Calculations on the B–Li complex (B$_{Ga}$–Li$_{Ga}$) in GaN (charge -2, C1 symmetry, local vibrational mode: the 3rd highest of 8 found about its light atoms, in a phonon gap) with r²SCAN (remark: its lab check passed, but had no case like this; further local modes may be missing) yield a Δω$_{harm}$ (¹¹B→¹⁰B at defect B) of 6.9 cm^-1.